[PBE0-D3(BJ)//ωB97X-D3(BJ)] gaseous FeOCl⁺, quintet, cation of: chlorooxoiron (remark: the triplet is spin-contaminated, so the true gap may differ much): electronic energy of the triplet relative to the quintet = 0.50 eV
[ωB97M-V/SMD//B3LYP-D4] aqueous-phase oxidation of Si(SiH3)2(OH)-GeH3 (a model cluster for SiGe) with H2O2 at the Si-Ge bond, multistep oxidation in 1 M etchant with 3 extra explicit solvent waters (remark: this method missed its lab check): Gibbs energy of the reactant complex relative to the separated reactants (25 °C) = 17.0 kJ/mol, Gibbs energy of the first intermediate relative to the separated reactants (adduct, 25 °C) = 76.0 kJ/mol, Gibbs energy of the second transition state relative to the separated reactants (H transfer, 25 °C) = 79.8 kJ/mol, Gibbs energy of the second intermediate relative to the separated reactants (adduct, 25 °C) = 73.5 kJ/mol, Gibbs energy of the third transition state relative to the separated reactants (Ge-O forms, Si-Ge breaks, O-O breaks and 2 H transfers, 25 °C) = 92.1 kJ/mol, Gibbs energy of the product complex relative to the separated reactants (25 °C) = -427.7 kJ/mol
[PBEsol on r2SCAN+rVV10 geometries] freestanding (001)-oriented tetragonal ZrO2 (P42/nmc) thin film with a thickness of 8 cation layers, hkl in the 3.6 × 3.6 × 5.2 Å cell setting, 2 H2O/26 Å² adsorbed on each face (remark: the same calculation in r2SCAN+rVV10 missed its lab check; it may have no barrier to the lower form; only metastable): surface energy (mean of both faces, relative to the crystal and free H2O at 0 K) = 0.10 J/m2, energy change from the bare film (per H2O taken up, negative if favorable) = -1.016 eV
[r2SCAN + T-matrix and Boltzmann transport] InP, bismuth-for-indium substitution (BiIn), neutral charge state (remark: this method missed its lab check): lattice thermal conductivity at 300 K (1e17 defects/cm³) = 62.9 W/(m K), lattice thermal conductivity at 300 K (1e18 defects/cm³) = 55.1 W/(m K), lattice thermal conductivity at 300 K (1e19 defects/cm³) = 37.1 W/(m K), lattice thermal conductivity at 300 K (1e20 defects/cm³) = 19.5 W/(m K), lattice thermal conductivity at 300 K (1e21 defects/cm³) = 7.23 W/(m K)
[transition-state theory on r2SCAN+rVV10] clean Si(001)-(2×1) apart from the reaction site, reaction CH3* + H* → CH4(g) (recombinative desorption) at the two atoms of one dimer (Si-CH3 and Ge-H), lateral cell area of 2.36 nm² (remark: this method missed its lab check on barriers; a higher saddle may lie on the way; other bonds change too; the surface rearranged as it relaxed): log10 of the rate constant of crossing the barrier in s⁻¹ (400 °C) = -3.5, log10 of the rate constant of crossing the barrier in s⁻¹ (600 °C) = 0.5, log10 of the rate constant of crossing the barrier in s⁻¹ (800 °C) = 2.9, log10 of the rate constant of crossing the barrier in s⁻¹ (1000 °C) = 4.6
[r2SCAN+rVV10] (001) SnF4, ligand transfer F* + BCl3 → Cl* + BFCl2, which hands Cl to a top Sn atom (originally bonded to 6 F), A = 1.65 nm² per surface cell: length of the new Cl-Sn bond in the product = 2.27 Å
[r2SCAN+rVV10] Ca-doped polar orthorhombic Hf0.5Zr0.5O2 (Pca2₁) with Ca on 3.12% of cation sites and charge-compensating vacancies on 1.56% of O sites, film orientation (001), biaxial strain -1%, one Zr16Hf15CaO63 SQS, switching path: uniform, polar ↔ spacer layer swap (remark: not checked against measurements): switching barrier = 57.5 meV per formula unit, energy of the reversed state relative to the start, with the dopants left in place = 20.5 meV per formula unit, spontaneous polarization (half the charge switched along c) = 52.5 μC/cm²
[r2SCAN+rVV10] planar-constrained hexagonal h-Al0.67Sc0.33N with 16.7% of the cations replaced by B, ε_xx = ε_yy = +2% referred to the wurtzite phase's (0001) plane, one SQS realization, Al24Sc16B8N48: effective coordination number of N = 2.6, mean bond length of N = 1.748 Å
[rev-vdW-DF2] Hf in place of one Si atom 0.6 Å below the Si-terminated C54-TiSi2(111) surface, axes a < b < c (remark: the clean surface is partly reconstructed): height of Hf above the clean surface's top atoms = -0.26 Å, displacement of Hf from the lattice site = 0.38 Å, distance from Hf to the nearest Ti = 2.63 Å, distance from Hf to the nearest Si = 2.71 Å, Bader charge of Hf = 0.58 e, largest displacement of a host atom = 0.42 Å
[r2SCAN+rVV10] Cl-covered Ge(001)-2×1, neutral C atom on Ge's site, 1.28 nm² cell: mean length of the C atom's bonds to the host (in the top atomic layer) = 2.07 Å, mean length of the C atom's bonds to the host (in the second atomic layer) = 2.07 Å, mean length of the C atom's bonds to the host (in the third atomic layer (between the dimer rows)) = 2.11 Å, mean length of the C atom's bonds to the host (in the third atomic layer (under a dimer row)) = 2.07 Å, mean length of the C atom's bonds to the host (in the fourth atomic layer (between the dimer rows)) = 2.12 Å, mean length of the C atom's bonds to the host (in the fourth atomic layer (under a dimer row)) = 2.08 Å
[rev-vdW-DF2//r2SCAN+rVV10] Ru(0001) (clean surface), reaction Hf(MeCp)2Me(OMe) → C14H19HfO* + H* (by C-H scission; Hf(MeCp)2Me(OMe) = methoxo(methyl)bis(methylcyclopentadienyl)hafnium) at a full inhibitor layer of butanethiol (bound by BuSH → C4H9S* + ½ H2; 5.7 per nm²), less one molecule per cell,, slab cell with a surface area of 1.57 nm² (remark: not checked against measurements; an unconfirmed saddle): transition-state energy (relative to the separated reactants) = 1.57 eV, activation barrier (from the adsorbed state) = 2.25 eV, shift of the transition-state energy by the inhibitor (inhibited less uninhibited surface, each at its best site) = 3.30 eV
[RPBE//rev-vdW-DF2] CoSi2 (Fm-3m, No. 225), (311) surface plane, outer planes as cut: Si/Co/Si/Si at depths of 0.0/0.4/0.8/1.6 Å (remark: not checked against measurements): surface energy = 1.81 J/m2
[HISS] defect complex of an oxygen vacancy and an added fluorine atom near the a-Al2O3/a-InGaZn4O7 heterointerface, depth in a-Al2O3 = 5.2 Å, relative to interface 1 (remark: one site in one model; shallow levels aren't counted; includes a wider rearrangement of the stack): stable charge across the gap of amorphous InGaZn4O7 = 1 e
[PBEsol + Boltzmann transport with a constant relaxation time] Pt5TlAs (P4/mmm, No. 123), geometry optimized at the r²SCAN level (remark: the same calculation in r2SCAN missed its lab check on Hall coefficients for a constant mean free path; a component's sign depends on the scattering that is assumed): ordinary weak-field Hall coefficient at 295 K (negative if electron-like) (field along a) = 9.62 ×10⁻¹⁰ m³/C, ordinary weak-field Hall coefficient at 295 K (negative if electron-like) (field along c) = 8.82 ×10⁻¹⁰ m³/C, ordinary weak-field Hall coefficient at 295 K (negative if electron-like) (averaged over directions) = 9.35 ×10⁻¹⁰ m³/C
[DFT-PBEsol] W (Im-3m, No. 229), surface step with line direction [1-10] on the (110) plane, unreconstructed monatomic step, vicinal (7 7 -2) surface, terrace width 11.1 Å, W atom with coordination number 7 (cutoff 3.28 Å): outward displacement from the bulk site (normal to the vicinal surface) = -0.22 Å, mean change in its bond lengths from the bulk = -4.0 %, centre of its occupied d states (relative to the Fermi level) = -2.11 eV
[r2SCAN+rVV10] SiH2(NMe2)2 adsorbed on α-cristobalite SiO2(101) with 4.9 single silanols per nm², molecularly adsorbed at 0.61 per nm²: shortest hydrogen bond (O-H···N, from the surface's H to the acceptor) = 1.85 Å, largest change in Si-N bond length on adsorption = 0.026 Å, largest change in Si-H bond length on adsorption = -0.018 Å, largest change in C-N bond length on adsorption = 0.016 Å
[HSE06//r2SCAN+rVV10] Si(111), with one Cl on each top Si atom, after adsorbing 10.4 Cl per nm², 1.15 nm² cell (remark: a rebuilt layer, which a real surface needn't reach; r2SCAN+rVV10 missed its lab check on level shifts): highest occupied level of the slab's upper half (relative to vacuum) = -6.50 eV, lowest unoccupied level of the slab's upper half (relative to vacuum) = -4.88 eV
[r2SCAN+rVV10] a free-standing (101) film of 6 cation layers cut from tetragonal (P42/nmc) Hf0.5Zr0.5O2, indexed on a 3.6 × 3.6 × 5.2 Å cell, Hf and Zr in alternate planes, with 2 H2O taken up on each face per 45 Å² cell (remark: not checked against measurements; sensitive to the arrangement of H): effective coordination number in cation layer 1 (counted from the face with the higher vacuum level) = 5.8, effective coordination number in cation layer 2 (counted from the face with the higher vacuum level) = 6.3, effective coordination number in cation layer 3 (counted from the face with the higher vacuum level) = 6.5, effective coordination number in cation layer 4 (counted from the face with the higher vacuum level) = 6.5, effective coordination number in cation layer 5 (counted from the face with the higher vacuum level) = 6.4, effective coordination number in cation layer 6 (counted from the face with the higher vacuum level) = 5.8
[r2SCAN+rVV10//rev-vdW-DF2] MoOF4 adsorbed on the Mo(110) surface precovered with 8.0 × 10^14 O atoms/cm², lateral cell area: 1.12 nm² (remark: the same calculation in rev-vdW-DF2 missed its lab check on clean surfaces; the layer rearranges into a higher form than its reference, and a lower one may exist; it may split as it lands): change in adsorption energy from the clean surface (positive if weaker) = 1.33 eV
[r2SCAN+rVV10] CHF3 adsorbed on hydroxylated rutile SnO2(110), with 4.7 terminal OH and 4.7 bridging OH per nm², coverage 0.78 per nm², intact: shortest hydrogen bond (O-H···F, from the surface's H to the acceptor) = 2.07 Å, largest change in C-F bond length on adsorption = 0.013 Å, largest change in C-H bond length on adsorption = -0.003 Å
[scalar-relativistic ωB97M-V] isolated neutral Al–Cd atom pair, pair energy minus the sum of the isolated-atom energies, lowest state found (remark: not checked against measurements): interaction energy (0.2 Å apart) = 11141.4 eV, interaction energy (0.25 Å apart) = 6846.8 eV, interaction energy (0.3 Å apart) = 4528.6 eV, interaction energy (0.35 Å apart) = 3159.5 eV, interaction energy (0.4 Å apart) = 2242.8 eV, interaction energy (0.45 Å apart) = 1609.7 eV
[binary-encounter-Bethe (BEB) theory on Hartree-Fock orbitals with an ωB97M-V threshold] gaseous SiH2FBr, name: bromofluorosilane (remark: not checked against measurements): total electron-impact ionization cross section at 100 eV = 7.68 Å², total electron-impact ionization cross section at 200 eV = 6.07 Å², total electron-impact ionization cross section at 500 eV = 3.57 Å², total electron-impact ionization cross section at 1000 eV = 2.16 Å²
[transition-state theory on r2SCAN+rVV10 (no better than guessing on published processes)] bare C54-TiSi2(001) vs. a-SiO2 (4.1 OH/nm²), initial uptake of HfI4 with no inhibitor, at 10 Pa precursor (remark: this method missed its lab check on sticking probabilities; first steps on ideal surfaces, not a film's selectivity; one patch of a glass that a learned potential made; the reference surface relaxed to a lower form; the slab has a lower form; this approach missed its lab check on selectivity; uptake on TiSi2(001) may be too high): log10 of the uptake rate on TiSi2(001) over that on SiO2 (150 °C) = 0.0, log10 of the uptake rate on TiSi2(001) over that on SiO2 (250 °C) = 0.0, log10 of the uptake rate on TiSi2(001) over that on SiO2 (350 °C) = 0.0
[rev-vdW-DF2] dissociation of adsorbed SiClI3 into SiClI2* and I* on Si-terminated NbSi2(10-12) (remark: the surface itself rearranges): Si-I distance in the transition state (breaking bond) = 2.66 Å, magnitude of the transition state's imaginary frequency (rigid slab) = 35 cm-1, net Bader charge on the adsorbate in the transition state = -0.30 e, zero-point correction to the forward barrier = -0.02 eV